Q: What does optB88-vdW give for a neutral Sn-on-In antisite (Sn<sub>In</sub>) in Rh<sub>6</sub>In<sub>3</sub>B<sub>2</sub>Sn<sub>2</sub> in #189 (26-atom supercell, referenced to the pure elements) (remark: doubtful: it includes the strain energy of another functional's geometry)?
A: The formation energy is -0.19 eV.

Q: What does GGA-PBEsol give for Mn<sub>3</sub>TaTi<sub>2</sub>(110) surface in #123 (8.4 Å thick)?
A: The density of states within about 0.2 eV of the Fermi level is 1.104 states/eV per atom, the spin polarisation near the Fermi level is -26.28 % and the largest spin moment on one atom is 1.999 μB.

Task: estimate the r2SCAN meta-GGA result for the (11-20) surface of Fe2CoNi3 in P-3m1 (4.9 Å film).
Answer: surface energy 2.37 J/m2

Q: What does r2SCAN meta-GGA give for Zn<sub>6</sub>Ru in #225?
A: The theoretical band gap is 0.00 eV.

Q: What does GGA-PBEsol give for Hg replacing Ga (Hg<sub>Ga</sub>) in GaPt<sub>2</sub>Ti<sub>3</sub> in #123 (on 1 of 4 sublattice sites)?
A: The density of states within about 0.4 eV of the Fermi level is 0.956 states/eV per atom.

Q: What does HSE06 hybrid DFT give for Ge replacing C (Ge<sub>C</sub>) in AgNCO in #148 (8.33% Ge doping)?
A: The lattice constant c is 5.731 Å.

Q: What does vdW-DF2 give for Co8Pt3 in C2/m?
A: The net magnetic moment is 1.30 μB/atom.

Q: What does MACE-MPA-0 (machine-learned potential) give for Ni replacing Co (Ni<sub>Co</sub>) in PdCo<sub>8</sub>S<sub>8</sub> in #139 (on 1 of 16 sublattice sites)?
A: The substitution energy is 0.22 eV.

Q: What does HSE06 hybrid DFT give for Be replacing Ni (Be<sub>Ni</sub>) in dinickel boride in #140 (on 1 of 16 sublattice sites)?
A: The density of states within about 0.4 eV of the Fermi level is 0.354 states/eV per atom.

Task: estimate the HISS result for Sn<sub>4</sub>AuSb(001) surface in #15 (8.8 Å thick).
Answer: theoretical band gap 0.00 eV

Task: estimate the vdW-DF3-opt2 result for a neutral Ca-on-Bi antisite (Ca<sub>Bi</sub>) (site 1 of 2) in BiCa<sub>3</sub>O<sub>6</sub> in #148 (40-atom host supercell).
Answer: density of states within about 0.4 eV of the Fermi level 1.084 states/eV per atom

Q: What does r²SCAN+D3(BJ)-ATM give for Zn replacing Li (Zn<sub>Li</sub>) in AlLaLi<sub>2</sub>O<sub>4</sub> in #121 (on 1 of 8 sublattice sites)?
A: The substitution energy is 4.28 eV.